- Ga2 S2 Te1 in I41md, tetragonal, uniaxially strained by -0.5% along [100]: HSE06 (remark: doubtful: the cell may not be fully relaxed) mean nearest-neighbour (NN) spacing 2.349 Å, distance from gallium to the closest atom in its first coordination shell 2.297 Å, d_max from Ga to its first coordination shell 2.560 Å, average lateral strain 0.192 %
- Ru3As in Pm-3n, on the lattice of Fe3As: PBEsol mean nearest-neighbour (NN) spacing 2.334 Å, mean Ru-site bond distance (CN = 14) 2.635 Å
- Hf1 Mg2 Pb1 in P4/mmm, tetragonal, +6.75% [100]/[001] shear strain: r2SCAN mean nearest-neighbour (NN) spacing 3.037 Å, distance from magnesium to the closest atom in its first coordination shell 3.037 Å, d_max from Mg to its first coordination shell 3.249 Å
- Cu2 O4 Sr1 in I41/a, tetragonal, +2.4% [110]/[001] shear strain: r2SCAN mean nearest-neighbour (NN) spacing 1.938 Å, distance from strontium to the closest atom in its first coordination shell 2.535 Å, d_max from Sr to its first coordination shell 2.615 Å
- Co1 Ta1 in Pm-3m, cubic, (001)-plane biaxial strain: -3%, cell clamped out of plane: PBEsol (remark: not the ground state) mean nearest-neighbour (NN) spacing 2.578 Å, distance from tantalum to the closest atom in its first coordination shell 2.578 Å, d_max from Ta to its first coordination shell 2.578 Å
- Cd1 Hg3 S4 in P-43m, cubic, at the lattice parameters of MgHg3S4: HSE06 mean nearest-neighbour (NN) spacing 2.530 Å, mean Cd-site bond distance (CN = 4) 2.524 Å
- Al1 As1 In1 P1 in Pmn21, orthorhombic, at the lattice parameters of InGaPAs: r2SCAN mean nearest-neighbour (NN) spacing 2.430 Å, mean Al-site bond distance (CN = 4) 2.441 Å
- Np1 O1 Se1 in P4/nmm, tetragonal, uniaxially strained by +2.4% along [100], zero transverse strain: PBEsol mean nearest-neighbour (NN) spacing 2.526 Å, distance from selenium to the closest atom in its first coordination shell 3.025 Å, d_max from Se to its first coordination shell 3.256 Å
- Ba1 Cd1 O8 S2 in R-3, rhombohedral, at the lattice parameters of BaMnS2O8: r2SCAN mean nearest-neighbour (NN) spacing 1.661 Å, mean Cd-site bond distance (CN = 6) 2.288 Å
- Ba1 Bi4 Ca1 Zn2 in Imma, orthorhombic, at the lattice parameters of BaCaCd2Bi4: PBEsol mean nearest-neighbour (NN) spacing 3.099 Å, mean Zn-site bond distance (CN = 12) 3.274 Å
- Ag1 Hf1 Ir1 in Cmcm, orthorhombic, at the lattice parameters of HfIrCu: r2SCAN mean nearest-neighbour (NN) spacing 2.601 Å, mean Ag-site bond distance (CN = 12) 2.832 Å
- Hf1 N2 Zr1 in P3m1, trigonal, at the lattice parameters of ZrTiN2: r2SCAN mean nearest-neighbour (NN) spacing 2.196 Å, mean Hf-site bond distance (CN = 6) 2.189 Å
- B1 N2 Sc1 in C2/m, monoclinic, uniaxially strained by +2% along [100], zero transverse strain: r2SCAN mean nearest-neighbour (NN) spacing 1.661 Å, distance from nitrogen to the closest atom in its first coordination shell 1.423 Å, d_max from N to its first coordination shell 1.567 Å
- Ba1 O3 Sr3 in Imm2, orthorhombic, (001)-plane biaxial strain: +1%, cell clamped out of plane: HSE06 mean nearest-neighbour (NN) spacing 2.454 Å, distance from strontium to the closest atom in its first coordination shell 2.411 Å, d_max from Sr to its first coordination shell 2.484 Å
- Mn1 Sb4 Se8 in R-3m, rhombohedral, at the lattice parameters of Ti4MnSe8: PBEsol mean nearest-neighbour (NN) spacing 2.560 Å, mean Sb-site bond distance (CN = 6) 2.748 Å
- Cd1 H12 O9 Te1 in R3, rhombohedral, at the lattice parameters of MgH12TeO9: PBEsol mean nearest-neighbour (NN) spacing 1.181 Å, mean Cd-site bond distance (CN = 6) 2.279 Å